First-principles data

PET-MAD-S 1.6 (machine-learned potential) gives MoWO6 [P4mm] a lowest optical phonon at the zone centre (negative if imaginary) of -176.6 cm⁻¹.